Relaxed structures from a DFT study of Ti on Ga's site at the As core of the Lomer edge dislocation in GaAs (F-43m)

They can include metastable forms and reference structures, such as a clean host or a free molecule. Learned potentials proposed many of the starting structures, and made any amorphous part.

The defect in the dipole's cell (As280Ga279Ti, net moment 1 μB), relaxed in r2SCAN:
560
Lattice="19.9079 -20.1493 -2.0116 19.9108 20.1493 1.9971 0 0 16.0337" pbc="T T T"
Ga 19.948 -18.018 -0.004
As 22.048 -16.588 0.002
As 18.058 -16.543 0.01
Ga 20.44 -12.253 0.001
Ga 24.427 -12.283 -0.011
Ga 16.549 -12.143 -0.008
Ga 12.635 -11.978 -0.006
As 26.507 -10.883 -0.01
As 18.533 -10.753 -0.01
As 22.452 -10.808 -0.015
As 10.62 -10.674 -0.004
As 14.643 -10.678 -0.007
Ga 8.637 -6.677 -0.003
Ga 12.601 -6.675 -0.006
Ga 16.496 -6.553 0.001
Ga 20.368 -6.466 -0.004
Ga 24.385 -6.45 0.001
Ga 28.469 -6.376 -0.01
Ga 32.582 -6.38 -0.011
As 10.618 -5.363 -0.005
As 6.73 -5.227 -0.003
As 14.501 -5.217 -0.003
As 18.355 -5.029 -0.005
As 22.319 -5.019 -0.005
As 26.363 -4.963 -0.005
As 34.693 -4.978 -0.012
As 30.525 -4.855 -0.011
Ga 9.398 -1.238 -0.004
Ga 11.832 -1.236 -0.004
Ga 5.553 -0.828 -0.002
Ga 15.677 -0.818 -0.006
Ga 1.54 -0.749 0
Ga 19.691 -0.738 -0.007
Ga 23.728 -0.694 -0.008
Ga 37.321 -0.704 -0.013
Ga 27.82 -0.617 -0.01
Ga 33.229 -0.624 -0.012
As 19.553 -19.416 2
Ga 18.288 -15.102 1.997
Ga 22.258 -15.148 1.995
As 20.329 -13.678 2.002
As 24.343 -13.738 1.994
As 16.478 -13.521 1.997
Ga 18.532 -9.361 1.996
Ga 22.453 -9.365 1.993
Ga 26.497 -9.393 1.994
Ga 30.522 -9.403 1.993
Ga 10.62 -9.332 2
Ga 14.63 -9.332 1.998
As 8.61 -8.018 2.001
As 12.627 -8.016 1.999
As 16.58 -7.931 1.998
As 20.47 -7.897 1.996
As 24.462 -7.925 1.995
As 28.509 -7.875 1.994
Ga 10.617 -4.03 2
Ga 6.847 -3.867 2.001
Ga 14.386 -3.858 2.001
Ga 18.16 -3.618 1.998
Ga 22.13 -3.589 1.998
Ga 26.224 -3.511 1.998
Ga 34.829 -3.523 1.992
Ga 30.526 -3.361 1.994
As 8.792 -2.513 2
As 12.438 -2.51 2.001
As 5.122 -2.219 2.003
As 16.11 -2.209 1.998
As 20.048 -2.142 1.998
As 24.06 -2.112 1.997
As 36.99 -2.123 1.991
As 28.226 -2.018 1.996
As 32.826 -2.027 1.993
Ga 8.18 1.909 2.001
Ga 13.047 1.912 1.998
Ga 4.059 2.083 2.008
Ga 17.178 2.101 1.997
Ga 21.191 2.149 1.996
Ga 25.13 2.209 1.996
Ga 35.91 2.188 1.998
Ga 28.793 2.686 1.993
Ga 32.259 2.681 1.992
As 10.613 3.107 2
As 6.236 3.466 2.001
As 14.99 3.469 1.999
As 19.097 3.586 1.997
As 23.068 3.639 1.996
As 26.77 3.936 1.994
As 34.283 3.929 1.99
As 30.528 4.28 1.992
Ga 8.596 7.718 2.001
Ga 12.631 7.718 2
Ga 16.709 7.865 1.998
Ga 20.703 7.9 1.997
Ga 24.598 8.009 1.995
Ga 28.515 8.172 1.994
As 10.614 9.242 2
As 14.629 9.264 1.999
As 18.688 9.335 1.998
As 22.611 9.395 1.995
As 26.506 9.47 1.995
Ga 24.647 13.583 1.995
Ga 16.765 13.678 1.999
Ga 20.775 13.671 1.997
As 18.824 15.118 1.998
As 22.788 15.108 1.996
Ga 19.949 -18.01 4.001
As 22.042 -16.571 4
As 18.072 -16.518 4.001
Ga 24.429 -12.285 3.999
Ga 20.441 -12.249 4.001
Ga 16.548 -12.143 4.002
Ga 12.635 -11.979 4.003
As 26.508 -10.884 3.998
As 18.533 -10.754 4.002
As 22.453 -10.81 3.999
As 10.619 -10.674 4.004
As 14.642 -10.678 4.002
Ga 8.637 -6.677 4.005
Ga 12.601 -6.674 4.003
Ga 16.5 -6.562 4.002
Ga 20.368 -6.473 4
Ga 24.376 -6.466 3.999
Ga 28.466 -6.378 3.997
Ga 32.58 -6.381 3.997
As 10.617 -5.362 4.004
As 6.73 -5.228 4.005
As 14.505 -5.222 4.003
As 18.355 -5.033 4
As 22.317 -5.023 4
As 26.356 -4.972 3.998
As 34.692 -4.979 3.996
As 30.524 -4.856 3.997
Ga 9.397 -1.238 4.004
Ga 11.831 -1.235 4.005
Ga 1.54 -0.752 4.01
Ga 5.555 -0.83 4.009
Ga 15.676 -0.817 4.001
Ga 19.691 -0.736 4.001
Ga 23.728 -0.692 4
Ga 37.321 -0.706 3.996
Ga 27.821 -0.614 3.998
Ga 33.227 -0.625 3.998
As 7.747 0.528 4.006
As 13.479 0.532 4.003
As 3.678 0.684 4.012
As 17.553 0.699 4.001
As 21.586 0.75 4
As 25.624 0.822 4
As 35.422 0.806 4
As 29.283 1.349 3.998
As 31.769 1.344 3.996
Ga 10.613 4.633 4.004
Ga 6.399 4.908 4.006
Ga 14.829 4.911 4.003
Ga 18.884 5.009 4.001
Ga 22.852 5.055 4.001
Ga 26.681 5.309 3.998
Ga 34.374 5.303 3.994
Ga 30.529 5.579 3.997
As 8.578 6.213 4.005
As 12.649 6.213 4.004
As 16.794 6.412 4.003
As 20.814 6.477 4.001
As 24.666 6.632 3.999
As 28.519 6.838 3.998
As 32.54 6.837 3.996
Ga 14.641 10.754 4.003
Ga 18.688 10.78 4.002
Ga 22.613 10.788 4
Ga 26.518 10.815 3.999
As 16.677 12.217 4.003
As 20.671 12.247 4.001
As 24.566 12.214 3.999
As 12.629 12.272 4.004
Ga 19.012 16.549 4.002
Ga 22.983 16.519 4.001
As 21.094 17.995 4.001
As 19.554 -19.416 6.002
Ga 18.288 -15.102 6.005
Ga 22.258 -15.147 6.005
As 20.329 -13.677 6
As 24.343 -13.738 6.004
As 16.478 -13.521 6.007
Ga 18.532 -9.36 6.007
Ga 22.453 -9.366 6.005
Ga 26.497 -9.393 6.002
Ga 30.522 -9.403 6.001
Ga 10.619 -9.332 6.008
Ga 14.63 -9.332 6.006
As 8.61 -8.018 6.01
As 12.627 -8.016 6.007
As 16.58 -7.931 6.006
As 20.47 -7.896 6.004
As 24.462 -7.925 6.003
As 28.509 -7.875 6.002
Ga 10.617 -4.03 6.009
Ga 6.849 -3.87 6.01
Ga 14.386 -3.858 6.005
Ga 18.16 -3.618 6.002
Ga 22.13 -3.589 6.002
Ga 26.224 -3.511 5.999
Ga 34.828 -3.524 6
Ga 30.524 -3.362 6.001
As 8.792 -2.513 6.009
As 12.438 -2.51 6.008
As 5.123 -2.223 6.011
As 16.109 -2.209 6.005
As 20.048 -2.142 6.004
As 24.059 -2.112 6.002
As 36.99 -2.125 5.999
As 28.226 -2.018 6.001
As 32.823 -2.029 6
Ga 8.18 1.908 6.011
Ga 13.047 1.912 6.007
Ga 4.053 2.093 6.012
Ga 17.178 2.101 6.005
Ga 21.192 2.149 6.005
Ga 25.13 2.209 6.004
Ga 35.92 2.202 5.999
Ga 28.793 2.686 6.003
Ga 32.26 2.681 6.001
As 10.613 3.107 6.009
As 6.237 3.466 6.011
As 14.991 3.469 6.007
As 19.097 3.586 6.006
As 23.069 3.639 6.005
As 26.771 3.936 6.003
As 34.283 3.931 6
As 30.529 4.28 6.002
Ga 8.597 7.718 6.009
Ga 12.631 7.718 6.008
Ga 16.709 7.865 6.007
Ga 20.703 7.9 6.005
Ga 24.598 8.009 6.004
Ga 28.514 8.172 6.002
As 10.614 9.242 6.009
As 14.629 9.264 6.008
As 18.688 9.335 6.007
As 22.611 9.395 6.004
As 26.506 9.47 6.003
Ga 24.647 13.582 6.003
Ga 16.764 13.677 6.007
Ga 20.775 13.67 6.005
As 18.824 15.117 6.006
As 22.788 15.106 6.004
Ga 19.948 -18.018 8.006
As 22.049 -16.589 7.997
As 18.058 -16.543 7.991
Ga 20.438 -12.253 8.001
Ga 24.426 -12.283 8.009
Ga 16.548 -12.143 8.011
Ga 12.635 -11.978 8.012
As 26.507 -10.883 8.007
As 18.533 -10.752 8.013
As 22.451 -10.808 8.013
As 10.619 -10.674 8.013
As 14.642 -10.678 8.011
Ga 8.637 -6.677 8.014
Ga 12.601 -6.675 8.012
Ga 16.496 -6.553 8.003
Ga 20.367 -6.466 8.004
Ga 24.385 -6.45 7.997
Ga 28.468 -6.377 8.005
Ga 32.581 -6.38 8.005
As 10.617 -5.363 8.013
As 6.73 -5.228 8.015
As 14.501 -5.217 8.009
As 18.355 -5.029 8.006
As 22.319 -5.019 8.005
As 26.363 -4.963 8.002
As 34.693 -4.979 8.005
As 30.525 -4.855 8.005
Ga 9.398 -1.238 8.013
Ga 11.832 -1.236 8.013
Ga 1.541 -0.752 8.015
Ga 5.556 -0.831 8.013
Ga 15.677 -0.818 8.009
Ga 19.691 -0.738 8.009
Ga 23.728 -0.694 8.007
Ga 37.321 -0.706 8.002
Ga 27.82 -0.617 8.006
Ga 33.226 -0.626 8.003
As 7.748 0.528 8.015
As 13.48 0.532 8.011
As 3.679 0.683 8.012
As 17.553 0.698 8.009
As 21.586 0.748 8.008
As 25.624 0.82 8.008
As 35.422 0.805 7.997
As 29.282 1.347 8.006
As 31.769 1.343 8.005
Ga 10.613 4.633 8.013
Ga 6.399 4.909 8.015
Ga 14.829 4.911 8.011
Ga 18.884 5.009 8.01
Ga 22.852 5.055 8.009
Ga 26.681 5.308 8.007
Ga 34.374 5.303 8.005
Ga 30.529 5.579 8.006
As 8.578 6.213 8.014
As 12.649 6.213 8.012
As 16.794 6.412 8.011
As 20.814 6.477 8.01
As 24.666 6.632 8.008
As 28.519 6.838 8.006
As 32.54 6.837 8.005
Ga 14.641 10.754 8.012
Ga 18.688 10.78 8.011
Ga 22.613 10.788 8.008
Ga 26.518 10.815 8.007
As 16.677 12.217 8.012
As 20.671 12.247 8.01
As 24.566 12.214 8.008
As 12.629 12.272 8.012
Ga 19.012 16.547 8.01
Ga 22.984 16.517 8.009
As 21.094 17.992 8.009
As 19.552 -19.413 10.013
Ga 22.249 -15.167 9.997
Ga 18.267 -15.137 9.989
As 20.297 -13.729 9.975
As 24.332 -13.738 10.013
As 16.481 -13.526 10.012
Ga 26.499 -9.389 10.008
Ga 30.524 -9.402 10.009
Ga 10.621 -9.332 10.017
Ga 14.635 -9.332 10.015
Ga 18.524 -9.339 10.008
Ga 22.475 -9.326 9.998
As 8.611 -8.019 10.018
As 12.63 -8.018 10.017
As 16.574 -7.916 10.008
As 20.471 -7.884 10.008
As 24.48 -7.9 9.999
As 28.512 -7.874 10.01
Ga 10.617 -4.029 10.017
Ga 6.847 -3.866 10.018
Ga 14.387 -3.859 10.015
Ga 18.16 -3.619 10.012
Ga 22.131 -3.59 10.011
Ga 26.223 -3.513 10.01
Ga 34.829 -3.523 10.009
Ga 30.525 -3.362 10.01
As 8.792 -2.513 10.017
As 12.439 -2.51 10.017
As 5.122 -2.219 10.019
As 16.11 -2.209 10.014
As 20.049 -2.143 10.013
As 24.06 -2.112 10.012
As 36.99 -2.123 10.007
As 28.225 -2.019 10.01
As 32.825 -2.027 10.009
Ga 8.18 1.909 10.02
Ga 13.047 1.912 10.015
Ga 4.06 2.082 10.016
Ga 17.178 2.101 10.014
Ga 21.192 2.148 10.013
Ga 25.13 2.208 10.013
Ga 35.91 2.188 9.999
Ga 28.793 2.684 10.011
Ga 32.258 2.681 10.01
As 10.613 3.107 10.017
As 6.237 3.466 10.02
As 14.991 3.468 10.016
As 19.097 3.586 10.014
As 23.069 3.639 10.013
As 26.77 3.935 10.011
As 34.283 3.929 10.009
As 30.527 4.279 10.01
Ga 8.596 7.718 10.018
Ga 12.631 7.718 10.017
Ga 16.709 7.865 10.015
Ga 20.703 7.9 10.014
Ga 24.598 8.009 10.012
Ga 28.514 8.172 10.011
As 10.614 9.242 10.017
As 14.629 9.264 10.016
As 18.688 9.335 10.015
As 22.611 9.395 10.013
As 26.506 9.47 10.012
Ga 24.647 13.582 10.012
Ga 16.764 13.677 10.016
Ga 20.775 13.67 10.014
As 18.824 15.117 10.015
As 22.788 15.106 10.014
Ga 19.945 -18.012 12.018
As 22.039 -16.577 12.017
As 18.062 -16.528 12.017
Ti 20.485 -12.275 12.017
Ga 24.427 -12.274 12.016
Ga 16.569 -12.149 12.018
Ga 12.644 -11.978 12.02
As 26.511 -10.88 12.015
As 10.626 -10.675 12.021
As 14.658 -10.682 12.019
As 18.549 -10.721 12.019
As 22.486 -10.732 12.016
Ga 8.636 -6.676 12.022
Ga 12.601 -6.674 12.02
Ga 16.499 -6.556 12.019
Ga 20.368 -6.466 12.017
Ga 24.38 -6.456 12.015
Ga 28.468 -6.376 12.014
Ga 32.581 -6.38 12.014
As 10.617 -5.362 12.021
As 6.73 -5.227 12.022
As 14.503 -5.219 12.02
As 18.355 -5.029 12.017
As 22.319 -5.019 12.017
As 26.36 -4.967 12.015
As 34.693 -4.978 12.013
As 30.525 -4.855 12.014
Ga 9.398 -1.238 12.021
Ga 11.832 -1.236 12.021
Ga 5.553 -0.828 12.024
Ga 15.677 -0.818 12.018
Ga 1.54 -0.749 12.024
Ga 19.691 -0.739 12.018
Ga 23.728 -0.694 12.016
Ga 37.321 -0.704 12.011
Ga 27.82 -0.618 12.015
Ga 33.228 -0.624 12.013
As 7.747 0.528 12.023
As 13.479 0.532 12.02
As 3.677 0.687 12.025
As 17.554 0.698 12.018
As 21.586 0.748 12.017
As 25.623 0.82 12.017
As 35.423 0.808 12.01
As 29.282 1.346 12.015
As 31.768 1.343 12.013
Ga 10.612 4.633 12.022
Ga 6.392 4.912 12.025
Ga 14.829 4.911 12.02
Ga 18.884 5.009 12.018
Ga 22.852 5.055 12.017
Ga 26.681 5.308 12.015
Ga 34.373 5.304 12.014
Ga 30.528 5.579 12.014
As 8.575 6.213 12.022
As 12.648 6.213 12.021
As 16.794 6.412 12.019
As 20.814 6.477 12.018
As 24.666 6.632 12.016
As 28.519 6.838 12.015
As 32.538 6.837 12.013
Ga 14.641 10.754 12.02
Ga 18.688 10.78 12.019
Ga 22.614 10.788 12.017
Ga 26.519 10.815 12.016
As 16.678 12.218 12.02
As 20.672 12.247 12.018
As 24.566 12.214 12.017
As 12.63 12.272 12.021
Ga 19.012 16.549 12.019
Ga 22.983 16.52 12.018
As 21.094 17.995 12.018
As 19.552 -19.413 14.022
Ga 22.248 -15.165 14.036
Ga 18.266 -15.137 14.046
As 24.331 -13.737 14.018
As 16.481 -13.525 14.024
Ga 26.499 -9.39 14.022
Ga 10.621 -9.332 14.025
Ga 14.635 -9.333 14.023
Ga 18.524 -9.339 14.029
Ga 22.475 -9.327 14.034
As 8.611 -8.018 14.026
As 12.63 -8.018 14.022
As 16.574 -7.916 14.03
As 20.472 -7.884 14.026
As 24.48 -7.9 14.031
As 28.512 -7.874 14.019
Ga 10.617 -4.029 14.025
Ga 6.847 -3.867 14.026
Ga 14.387 -3.859 14.025
Ga 18.16 -3.619 14.022
Ga 22.131 -3.59 14.022
Ga 26.223 -3.513 14.02
Ga 34.829 -3.523 14.017
Ga 30.526 -3.361 14.018
As 8.792 -2.513 14.025
As 12.439 -2.51 14.026
As 5.122 -2.22 14.028
As 16.11 -2.209 14.023
As 20.049 -2.143 14.022
As 24.06 -2.112 14.021
As 36.991 -2.122 14.016
As 28.225 -2.019 14.02
As 32.826 -2.027 14.017
Ga 8.178 1.909 14.027
Ga 13.047 1.912 14.024
Ga 4.051 2.091 14.029
Ga 17.178 2.101 14.022
Ga 21.191 2.148 14.021
Ga 25.129 2.208 14.021
Ga 35.916 2.195 14.015
Ga 28.792 2.684 14.019
Ga 32.258 2.68 14.018
As 10.612 3.107 14.025
As 6.234 3.466 14.027
As 14.99 3.468 14.024
As 19.097 3.586 14.022
As 23.068 3.639 14.022
As 26.77 3.935 14.019
As 34.282 3.929 14.017
As 30.527 4.279 14.018
Ga 8.598 7.718 14.026
Ga 12.632 7.718 14.025
Ga 16.71 7.865 14.024
Ga 20.704 7.9 14.022
Ga 24.6 8.009 14.02
Ga 28.518 8.172 14.019
As 10.614 9.243 14.026
As 14.629 9.264 14.024
As 18.689 9.335 14.024
As 22.612 9.395 14.021
As 26.509 9.47 14.02
Ga 24.647 13.583 14.02
Ga 16.765 13.678 14.024
Ga 20.775 13.671 14.022
As 18.824 15.118 14.023
As 22.788 15.108 14.022
As 20.295 -13.728 14.06
As 7.747 0.527 16.031
As 13.479 0.532 16.028
As 3.677 0.687 16.034
As 17.553 0.698 16.026
As 21.586 0.748 16.026
As 25.623 0.82 16.026
As 35.423 0.808 16.02
As 29.282 1.347 16.023
As 31.768 1.343 16.022
Ga 10.612 4.633 16.029
Ga 6.392 4.912 16.03
Ga 14.829 4.911 16.028
Ga 18.884 5.009 16.026
Ga 22.851 5.055 16.026
Ga 26.681 5.308 16.023
Ga 34.373 5.305 16.02
Ga 30.528 5.579 16.021
As 8.575 6.213 16.03
As 12.648 6.213 16.029
As 16.793 6.412 16.028
As 20.813 6.477 16.026
As 24.666 6.632 16.024
As 28.518 6.838 16.023
As 32.538 6.837 16.021
Ga 10.616 10.747 16.03
Ga 14.641 10.754 16.029
Ga 18.688 10.781 16.028
Ga 22.614 10.788 16.025
Ga 26.519 10.815 16.024
As 16.678 12.218 16.028
As 20.672 12.247 16.026
As 24.566 12.214 16.024
As 12.63 12.273 16.029
Ga 19.012 16.55 16.027
Ga 22.983 16.52 16.026
As 21.094 17.996 16.026
